Relaxed structures from a DFT study of interstitial He at the C core of the Frank partial of vacancy type in SiC (P63mc)

They can include metastable forms and reference structures, such as a clean host or a free molecule. Learned potentials proposed many of the starting structures, and made any amorphous part.

The defect in the dipole's cell (C360HeSi360, charge +1, net moment 1 μB), relaxed in r2SCAN:
721
Lattice="15.9459 -19.0004 0.0069 16.0182 19.0004 0.1043 0 0 12.3107" pbc="T T T"
Si 19.48 -8.43 0.048
Si 21.266 -10.877 0.05
C 21.26 -8.992 0.053
C 19.492 -6.544 0.064
Si 15.998 -5.934 0.053
Si 21.246 -5.863 0.069
C 16.051 -4.063 0.083
C 21.264 -3.999 0.086
Si 12.594 -3.362 0.065
Si 17.813 -3.439 0.094
C 17.893 -1.566 0.132
C 12.762 -1.536 0.138
Si 16.157 -0.94 0.134
Si 21.369 -0.913 0.14
He 5.84 -0.766 0.121
C 8.967 2.833 0.109
C 14.293 3.402 0.135
C 19.492 3.422 0.14
Si 10.734 3.736 0.126
Si 21.248 3.991 0.136
Si 16.034 4.054 0.132
C 10.683 5.592 0.102
Si 7.113 5.747 0.07
C 16.01 5.927 0.109
C 21.275 5.852 0.099
Si 12.459 6.369 0.104
Si 17.772 6.572 0.105
C 7.128 7.652 0.065
C 12.47 8.247 0.087
C 17.771 8.466 0.084
Si 10.663 8.678 0.08
Si 15.995 9.078 0.084
Si 11.074 -0.905 0.165
C 11.063 0.891 0.192
C 16.134 0.926 0.164
Si 14.401 1.543 0.166
Si 19.544 1.551 0.203
C 21.279 0.916 0.29
Si 9.259 0.999 0.267
C 8.067 -3.397 1.339
C 25.259 0.462 1.345
Si 8.006 -5.277 1.43
C 16.767 -16.745 1.504
C 18.607 -14.185 1.548
C 13.229 -14.038 1.511
Si 15.025 -13.485 1.529
C 15.043 -11.569 1.549
C 9.732 -11.103 1.513
Si 13.288 -10.827 1.536
C 13.276 -8.937 1.547
C 7.953 -8.395 1.49
Si 11.526 -8.163 1.527
C 11.542 -6.283 1.536
C 6.186 -5.675 1.477
C 2.634 -2.891 1.468
Si 4.458 -2.286 1.473
Si 24.236 -1.104 1.535
Si 0.758 0.331 1.468
Si 27.181 0.531 1.486
Si 2.64 2.898 1.521
Si 20.39 -13.49 1.567
C 20.399 -11.572 1.581
Si 18.605 -10.985 1.57
C 18.604 -9.09 1.582
C 23.931 -8.749 1.6
Si 16.837 -8.455 1.573
Si 22.125 -8.302 1.596
C 16.857 -6.568 1.591
C 22.127 -6.436 1.605
Si 18.622 -5.936 1.604
Si 13.36 -5.846 1.572
Si 23.874 -5.71 1.597
C 18.661 -4.064 1.628
C 13.426 -3.997 1.61
C 23.853 -3.891 1.594
Si 15.208 -3.426 1.627
Si 20.41 -3.404 1.632
Si 9.878 -3.068 1.551
Si 25.505 -2.978 1.59
C 29.112 -2.935 1.572
C 4.389 -0.313 1.564
C 30.877 -0.304 1.559
C 6.3 2.374 1.591
C 27.36 2.52 1.57
Si 29.179 3.027 1.591
Si 8.019 3.309 1.643
Si 23.875 3.8 1.574
C 8.023 5.211 1.619
C 23.931 5.646 1.585
C 13.368 5.832 1.646
C 18.641 5.932 1.647
Si 25.752 6 1.602
Si 9.774 6.092 1.636
Si 15.125 6.533 1.644
Si 20.415 6.51 1.635
C 9.799 7.974 1.621
Si 7.985 8.376 1.604
C 15.125 8.419 1.626
C 20.42 8.393 1.615
Si 23.996 8.716 1.601
Si 13.332 8.938 1.623
Si 18.659 9.081 1.619
C 13.324 10.837 1.604
C 18.65 10.982 1.604
Si 11.516 11.296 1.599
Si 22.211 11.411 1.598
Si 16.865 11.635 1.602
C 11.502 13.21 1.588
C 16.851 13.56 1.588
Si 13.222 14.086 1.582
Si 18.649 14.181 1.584
Si 14.969 16.755 1.567
C 15.306 -1.56 1.672
C 20.504 -1.543 1.672
C 10.048 -1.233 1.703
Si 13.584 -0.93 1.687
Si 18.747 -0.937 1.676
C 13.566 0.914 1.707
C 18.702 0.927 1.731
Si 11.824 1.488 1.737
Si 16.966 1.56 1.704
C 11.669 3.302 1.674
C 16.896 3.437 1.673
C 22.09 3.361 1.68
Si 13.408 3.981 1.669
Si 18.643 4.056 1.674
C 8.84 -0.197 1.785
Si 22.17 1.516 1.867
C 7.499 -0.736 2.02
Si 6.09 0.481 2.054
Si 7.237 -2.554 2.795
Si 24.478 1.275 2.83
C 14.029 -16.691 3.024
Si 15.856 -16.091 3.045
Si 8.859 -7.867 3.029
C 8.855 -5.972 2.999
Si 5.332 -4.939 3.012
C 5.377 -2.968 2.984
C 1.635 -0.317 3.022
C 15.906 -14.167 3.067
Si 17.701 -13.541 3.088
Si 12.378 -13.3 3.052
C 17.717 -11.627 3.105
C 12.385 -11.388 3.071
Si 15.942 -10.966 3.093
Si 21.263 -10.873 3.129
Si 10.64 -10.578 3.056
C 15.943 -9.073 3.106
C 21.258 -8.99 3.131
C 10.61 -8.688 3.06
Si 14.188 -8.372 3.093
Si 19.479 -8.429 3.126
Si 24.804 -8.041 3.14
C 14.213 -6.495 3.111
C 19.492 -6.544 3.141
C 24.807 -6.171 3.136
Si 15.997 -5.933 3.132
Si 21.247 -5.864 3.147
Si 10.684 -5.595 3.072
Si 26.528 -5.271 3.133
C 10.741 -3.731 3.109
Si 12.578 -3.355 3.149
Si 23.002 -3.316 3.131
C 26.499 -3.342 3.127
Si 28.159 -2.336 3.105
C 23.166 -1.42 3.105
C 28.052 -0.272 3.05
Si 3.426 0.326 3.058
Si 29.943 0.356 3.094
C 3.542 2.27 3.072
Si 5.341 3.019 3.115
C 24.694 3.093 3.093
Si 26.539 3.323 3.117
C 5.352 4.935 3.116
C 26.599 5.245 3.139
Si 7.109 5.76 3.15
Si 23.074 6.328 3.135
C 7.127 7.659 3.143
C 23.078 8.202 3.139
C 10.668 10.559 3.14
C 21.311 10.848 3.139
C 15.979 10.981 3.144
Si 14.179 11.55 3.14
Si 19.548 11.592 3.14
C 14.151 13.491 3.124
C 19.544 13.52 3.125
Si 15.931 14.187 3.123
C 15.896 16.116 3.11
Si 17.71 16.754 3.112
C 16.051 -4.063 3.162
C 21.265 -3.999 3.163
Si 17.813 -3.438 3.172
C 17.891 -1.565 3.21
C 12.718 -1.527 3.224
Si 16.153 -0.939 3.213
Si 21.37 -0.913 3.217
C 16.128 0.927 3.239
Si 14.391 1.543 3.241
C 8.956 2.834 3.19
C 14.291 3.402 3.21
C 19.493 3.422 3.218
Si 10.722 3.732 3.206
Si 21.249 3.991 3.214
Si 16.033 4.054 3.208
C 10.681 5.59 3.18
C 16.009 5.927 3.186
C 21.275 5.852 3.176
Si 12.456 6.368 3.182
Si 17.771 6.572 3.182
C 12.469 8.246 3.165
C 17.771 8.465 3.161
Si 10.662 8.678 3.157
Si 21.324 8.956 3.15
Si 15.994 9.077 3.161
Si 11.009 -0.903 3.256
C 11.014 0.889 3.286
Si 19.546 1.552 3.28
C 21.281 0.916 3.367
Si 9.192 0.98 3.363
C 8.018 -3.327 4.423
Si 6.059 0.455 4.425
C 25.258 0.462 4.424
Si 7.987 -5.238 4.511
C 2.622 -2.895 4.54
Si 4.443 -2.281 4.534
C 16.754 -16.744 4.589
C 18.6 -14.177 4.633
C 13.228 -14.038 4.589
Si 15.024 -13.484 4.608
C 15.043 -11.568 4.627
C 9.732 -11.103 4.591
Si 13.287 -10.826 4.614
C 13.274 -8.936 4.624
C 7.951 -8.393 4.568
Si 11.525 -8.159 4.605
C 11.539 -6.278 4.613
Si 13.358 -5.843 4.649
C 6.178 -5.671 4.553
Si 9.836 -3.034 4.64
Si 24.237 -1.104 4.613
C 4.33 -0.334 4.582
C 30.86 -0.306 4.647
Si 0.73 0.331 4.562
Si 27.18 0.531 4.565
C 27.359 2.52 4.649
Si 2.624 2.906 4.608
Si 14.962 16.753 4.648
Si 20.38 -13.473 4.661
C 20.395 -11.56 4.667
Si 18.602 -10.98 4.651
C 18.603 -9.087 4.66
C 23.93 -8.747 4.679
Si 16.836 -8.454 4.651
Si 22.125 -8.301 4.675
C 16.858 -6.567 4.668
C 22.127 -6.435 4.683
Si 18.623 -5.935 4.682
Si 23.874 -5.71 4.675
C 18.663 -4.064 4.705
C 13.422 -3.993 4.686
C 23.854 -3.891 4.671
Si 15.205 -3.424 4.703
Si 20.411 -3.404 4.709
Si 25.506 -2.978 4.668
C 29.108 -2.937 4.651
C 15.296 -1.558 4.747
C 20.506 -1.543 4.749
C 6.269 2.416 4.658
Si 29.178 3.027 4.67
Si 8.009 3.315 4.717
C 11.67 3.304 4.748
C 16.897 3.438 4.749
Si 23.875 3.799 4.652
Si 13.408 3.982 4.744
C 8.02 5.218 4.697
C 23.931 5.645 4.663
C 13.368 5.832 4.723
C 18.641 5.933 4.724
Si 25.752 6 4.679
Si 9.773 6.094 4.713
Si 15.126 6.533 4.721
Si 20.415 6.51 4.713
C 9.798 7.976 4.698
Si 7.984 8.378 4.683
C 15.125 8.42 4.703
C 20.419 8.393 4.693
Si 23.996 8.717 4.679
Si 13.332 8.938 4.7
Si 18.659 9.08 4.696
C 13.323 10.837 4.682
C 18.648 10.981 4.681
Si 11.515 11.295 4.677
Si 22.21 11.414 4.675
Si 16.863 11.634 4.68
C 11.501 13.21 4.666
C 16.847 13.557 4.664
Si 13.22 14.085 4.66
Si 18.643 14.179 4.66
C 9.953 -1.197 4.817
Si 13.57 -0.926 4.76
Si 18.749 -0.937 4.752
C 13.56 0.917 4.781
C 18.703 0.928 4.806
Si 11.814 1.488 4.812
Si 16.967 1.562 4.777
C 22.091 3.361 4.758
Si 18.643 4.057 4.751
Si 22.17 1.516 4.945
C 8.735 -0.088 4.994
C 7.26 -0.546 5.476
Si 7.176 -2.497 5.9
Si 24.477 1.275 5.908
C 14.026 -16.691 6.106
Si 15.851 -16.09 6.128
C 15.903 -14.166 6.148
Si 12.378 -13.299 6.13
C 12.384 -11.387 6.148
Si 10.638 -10.576 6.132
C 10.608 -8.686 6.136
Si 8.856 -7.86 6.104
C 8.849 -5.959 6.07
Si 10.68 -5.587 6.145
Si 5.323 -4.943 6.086
C 5.349 -2.988 6.054
C 1.658 -0.316 6.1
C 28.049 -0.272 6.132
Si 3.47 0.325 6.109
C 3.545 2.264 6.144
Si 17.697 -13.539 6.17
C 17.715 -11.625 6.186
Si 15.941 -10.965 6.172
Si 21.263 -10.87 6.212
C 15.943 -9.073 6.183
C 21.259 -8.988 6.211
Si 14.188 -8.372 6.169
Si 19.479 -8.428 6.204
Si 24.804 -8.041 6.218
C 14.214 -6.496 6.185
C 19.492 -6.543 6.219
C 24.807 -6.171 6.214
Si 15.999 -5.933 6.207
Si 21.247 -5.863 6.225
Si 26.527 -5.271 6.212
C 16.053 -4.063 6.235
C 21.266 -3.998 6.241
C 10.732 -3.72 6.179
Si 17.814 -3.438 6.248
Si 12.572 -3.35 6.223
Si 23.002 -3.316 6.209
C 26.498 -3.342 6.206
Si 28.158 -2.336 6.185
C 23.166 -1.42 6.183
Si 29.937 0.356 6.179
Si 5.348 2.991 6.179
C 24.694 3.093 6.171
Si 26.539 3.323 6.196
C 5.354 4.923 6.198
C 26.598 5.245 6.216
Si 7.107 5.758 6.229
Si 23.073 6.327 6.212
C 7.126 7.659 6.222
C 12.47 8.248 6.242
C 23.077 8.201 6.216
C 17.771 8.465 6.239
Si 10.663 8.679 6.235
Si 21.324 8.956 6.227
Si 15.995 9.078 6.239
C 10.668 10.559 6.218
C 21.31 10.849 6.216
C 15.979 10.982 6.222
Si 14.179 11.55 6.218
Si 19.545 11.59 6.217
C 14.152 13.491 6.202
C 19.538 13.514 6.201
Si 15.931 14.187 6.201
C 15.899 16.117 6.188
Si 17.715 16.756 6.189
C 17.893 -1.566 6.283
C 12.707 -1.521 6.297
Si 10.994 -0.89 6.332
Si 16.157 -0.938 6.283
Si 21.371 -0.913 6.294
C 16.134 0.928 6.311
Si 14.399 1.546 6.31
C 8.975 2.856 6.262
C 14.294 3.405 6.285
C 19.492 3.422 6.295
Si 10.731 3.74 6.279
Si 21.248 3.991 6.291
Si 16.035 4.056 6.284
C 10.685 5.596 6.256
C 16.01 5.928 6.263
C 21.275 5.852 6.254
Si 12.459 6.371 6.258
Si 17.772 6.572 6.259
C 11.036 0.901 6.378
C 21.28 0.916 6.444
Si 19.545 1.552 6.356
Si 9.221 1.015 6.452
Si 6.287 0.283 7.383
C 8.016 -3.322 7.5
C 25.257 0.462 7.503
C 7.95 -8.394 7.642
C 6.178 -5.672 7.628
Si 7.987 -5.234 7.585
C 2.633 -2.894 7.619
Si 4.46 -2.297 7.596
C 4.462 -0.34 7.579
Si 0.754 0.331 7.637
Si 27.179 0.531 7.645
C 16.761 -16.744 7.667
C 18.603 -14.182 7.71
C 13.227 -14.037 7.668
Si 15.023 -13.484 7.687
Si 20.386 -13.484 7.737
C 15.042 -11.568 7.705
C 20.396 -11.567 7.747
C 9.731 -11.103 7.668
Si 18.604 -10.983 7.73
Si 13.287 -10.826 7.691
C 18.604 -9.088 7.738
C 13.275 -8.936 7.701
Si 16.837 -8.454 7.728
Si 11.526 -8.16 7.678
C 16.858 -6.568 7.745
C 11.542 -6.28 7.682
Si 13.361 -5.844 7.721
C 23.853 -3.89 7.75
Si 9.84 -3.038 7.718
Si 25.505 -2.977 7.747
C 29.111 -2.935 7.729
Si 24.236 -1.104 7.691
C 30.873 -0.305 7.726
C 6.323 2.318 7.672
C 27.358 2.52 7.728
Si 2.633 2.899 7.678
Si 29.177 3.028 7.75
Si 23.874 3.799 7.729
C 23.931 5.645 7.74
C 11.502 13.211 7.744
C 16.849 13.559 7.742
Si 13.222 14.086 7.739
Si 18.646 14.178 7.738
Si 14.968 16.755 7.727
C 23.93 -8.748 7.757
Si 22.125 -8.301 7.753
C 22.127 -6.435 7.762
Si 18.623 -5.935 7.759
Si 23.874 -5.71 7.754
C 18.663 -4.064 7.782
C 13.427 -3.996 7.753
Si 15.21 -3.425 7.775
Si 20.411 -3.404 7.787
C 15.308 -1.56 7.816
C 20.505 -1.543 7.826
Si 13.588 -0.925 7.824
Si 18.749 -0.937 7.828
Si 8.029 3.31 7.779
C 11.682 3.312 7.823
C 16.896 3.437 7.827
C 22.09 3.361 7.835
Si 13.416 3.987 7.821
Si 18.643 4.056 7.829
C 8.024 5.215 7.774
C 13.373 5.836 7.8
C 18.641 5.933 7.802
Si 25.751 6 7.757
Si 9.777 6.095 7.789
Si 15.128 6.536 7.799
Si 20.415 6.51 7.79
C 9.799 7.976 7.776
Si 7.985 8.377 7.761
C 15.126 8.421 7.781
C 20.42 8.393 7.77
Si 23.995 8.717 7.755
Si 13.333 8.939 7.778
Si 18.659 9.08 7.774
C 13.324 10.838 7.76
C 18.648 10.98 7.759
Si 11.516 11.296 7.755
Si 22.21 11.414 7.752
Si 16.864 11.635 7.758
C 9.976 -1.203 7.907
C 13.588 0.918 7.853
C 18.703 0.927 7.883
Si 11.856 1.5 7.88
Si 16.967 1.561 7.854
Si 22.168 1.516 8.023
C 8.775 -0.127 8.128
C 7.342 -0.598 8.612
Si 7.208 -2.534 9.006
Si 24.475 1.276 8.987
C 8.858 -5.973 9.139
C 5.367 -2.993 9.132
C 14.03 -16.69 9.183
Si 15.858 -16.091 9.204
C 15.905 -14.167 9.226
Si 17.701 -13.544 9.246
Si 12.377 -13.299 9.207
C 12.385 -11.387 9.226
Si 15.942 -10.966 9.249
Si 10.639 -10.578 9.209
C 10.611 -8.689 9.212
Si 14.188 -8.372 9.246
Si 8.859 -7.867 9.177
Si 10.688 -5.6 9.216
Si 5.329 -4.948 9.165
C 10.754 -3.739 9.243
C 1.714 -0.316 9.162
C 28.054 -0.271 9.209
Si 3.553 0.324 9.15
C 3.573 2.253 9.207
Si 5.379 2.936 9.219
C 24.693 3.093 9.249
C 17.716 -11.629 9.263
Si 21.265 -10.875 9.288
C 15.944 -9.074 9.26
C 21.26 -8.991 9.289
Si 19.48 -8.429 9.282
Si 24.805 -8.041 9.296
C 14.214 -6.496 9.261
C 19.492 -6.544 9.297
C 24.808 -6.171 9.292
Si 15.999 -5.934 9.284
Si 21.246 -5.863 9.303
Si 26.528 -5.27 9.29
C 16.053 -4.064 9.312
C 21.265 -3.998 9.319
Si 12.59 -3.358 9.293
Si 17.815 -3.439 9.325
Si 23.001 -3.316 9.287
C 26.5 -3.341 9.284
Si 28.16 -2.334 9.263
C 23.164 -1.42 9.261
Si 29.947 0.357 9.256
C 8.993 2.856 9.338
Si 26.538 3.324 9.274
C 5.373 4.886 9.259
C 26.598 5.245 9.294
C 10.689 5.599 9.333
Si 7.113 5.751 9.303
C 16.011 5.928 9.342
C 21.274 5.852 9.332
Si 23.073 6.327 9.289
Si 12.462 6.373 9.336
Si 17.772 6.572 9.337
C 7.128 7.654 9.299
C 12.471 8.249 9.32
C 23.078 8.201 9.293
C 17.772 8.466 9.317
Si 10.664 8.679 9.313
Si 21.325 8.956 9.305
Si 15.995 9.079 9.317
C 10.668 10.559 9.296
C 21.311 10.849 9.294
C 15.98 10.983 9.3
Si 14.18 11.552 9.296
Si 19.546 11.59 9.295
C 14.155 13.494 9.28
C 19.542 13.514 9.279
Si 15.936 14.19 9.279
C 15.91 16.121 9.266
Si 17.733 16.757 9.265
C 17.895 -1.566 9.361
C 12.754 -1.532 9.362
Si 11.064 -0.895 9.386
Si 16.16 -0.939 9.36
Si 21.369 -0.913 9.372
C 11.099 0.9 9.435
C 16.138 0.926 9.391
Si 14.406 1.545 9.39
Si 19.543 1.551 9.435
C 14.295 3.404 9.365
C 19.491 3.422 9.373
Si 10.746 3.747 9.356
Si 21.247 3.991 9.369
Si 16.036 4.055 9.363
C 21.278 0.916 9.522
Si 9.311 1.037 9.51
Si 6.334 0.327 10.473
C 8.064 -3.381 10.569
C 25.258 0.462 10.579
C 16.775 -16.746 10.739
C 13.228 -14.037 10.745
C 9.732 -11.104 10.746
C 7.953 -8.396 10.719
C 6.187 -5.675 10.707
Si 8.006 -5.268 10.661
C 2.647 -2.888 10.699
Si 4.482 -2.3 10.675
C 4.511 -0.331 10.663
Si 0.784 0.331 10.705
Si 27.18 0.531 10.721
C 18.611 -14.191 10.782
Si 15.024 -13.485 10.763
Si 20.398 -13.506 10.806
C 15.042 -11.569 10.782
C 20.402 -11.581 10.819
Si 18.607 -10.989 10.805
Si 13.288 -10.827 10.769
C 18.606 -9.092 10.815
C 13.277 -8.937 10.779
C 23.931 -8.749 10.834
Si 16.838 -8.456 10.806
Si 22.126 -8.301 10.83
Si 11.527 -8.163 10.756
C 16.857 -6.568 10.823
C 22.128 -6.435 10.839
C 11.545 -6.285 10.761
Si 18.623 -5.936 10.837
Si 13.362 -5.847 10.8
Si 23.874 -5.71 10.831
C 13.431 -3.998 10.833
C 23.853 -3.89 10.827
Si 9.885 -3.071 10.781
Si 25.505 -2.977 10.824
C 29.115 -2.933 10.806
Si 24.236 -1.104 10.769
C 30.891 -0.303 10.797
C 6.345 2.312 10.756
C 27.359 2.521 10.805
Si 2.651 2.891 10.75
Si 29.178 3.028 10.826
Si 23.874 3.8 10.807
C 23.93 5.646 10.818
Si 25.751 6 10.835
Si 7.985 8.374 10.838
C 20.42 8.393 10.848
Si 23.996 8.716 10.832
C 13.325 10.839 10.838
C 18.65 10.982 10.838
Si 11.517 11.296 10.833
Si 22.212 11.411 10.83
Si 16.866 11.636 10.836
C 11.503 13.211 10.822
C 16.853 13.561 10.821
Si 13.224 14.087 10.816
Si 18.653 14.181 10.817
Si 14.975 16.757 10.803
C 18.661 -4.064 10.861
Si 15.213 -3.426 10.855
Si 20.41 -3.403 10.865
C 15.316 -1.562 10.897
C 20.504 -1.544 10.905
C 10.094 -1.241 10.946
Si 13.598 -0.929 10.907
Si 18.747 -0.938 10.908
C 13.593 0.915 10.938
Si 16.966 1.56 10.936
Si 8.038 3.31 10.857
C 11.68 3.309 10.906
C 16.895 3.436 10.906
C 22.089 3.36 10.913
Si 13.416 3.986 10.902
Si 18.642 4.056 10.908
C 8.027 5.211 10.85
C 13.372 5.835 10.879
C 18.641 5.932 10.88
Si 9.778 6.094 10.867
Si 15.128 6.535 10.877
Si 20.415 6.509 10.868
C 9.8 7.975 10.854
C 15.126 8.421 10.859
Si 13.333 8.939 10.856
Si 18.659 9.08 10.853
C 8.913 -0.229 11.047
C 18.702 0.927 10.963
Si 11.863 1.498 10.963
Si 22.168 1.516 11.101
C 7.608 -0.714 11.339
Si 7.277 -2.576 12.062
Si 24.476 1.275 12.064
C 8.864 -5.986 12.222
Si 5.338 -4.941 12.245
C 5.394 -2.979 12.216
C 1.72 -0.314 12.243
C 14.033 -16.69 12.257
Si 15.861 -16.091 12.276
C 15.907 -14.168 12.3
Si 17.703 -13.546 12.319
Si 12.378 -13.3 12.285
C 17.717 -11.63 12.337
C 12.386 -11.388 12.303
Si 15.943 -10.967 12.326
Si 10.641 -10.579 12.288
C 15.944 -9.074 12.338
C 10.613 -8.691 12.291
Si 14.188 -8.373 12.325
Si 8.863 -7.875 12.257
C 14.213 -6.496 12.342
Si 10.692 -5.607 12.299
C 10.761 -3.748 12.329
Si 28.161 -2.335 12.338
C 23.164 -1.42 12.339
C 28.055 -0.27 12.283
Si 3.561 0.335 12.266
Si 29.95 0.357 12.326
C 3.577 2.256 12.292
Si 5.386 2.921 12.323
C 24.694 3.093 12.326
C 5.376 4.879 12.339
C 15.911 16.122 12.343
Si 17.736 16.759 12.343
Si 24.805 -8.041 12.373
C 24.808 -6.171 12.369
Si 26.528 -5.27 12.366
Si 23.001 -3.316 12.365
C 26.5 -3.341 12.36
Si 26.539 3.324 12.35
C 26.598 5.245 12.372
Si 23.074 6.328 12.368
C 23.078 8.202 12.371
Si 21.325 8.956 12.383
C 10.668 10.558 12.373
C 21.312 10.848 12.372
C 15.981 10.983 12.377
Si 14.18 11.552 12.373
Si 19.549 11.592 12.373
C 14.155 13.494 12.358
C 19.547 13.519 12.358
Si 15.937 14.191 12.357
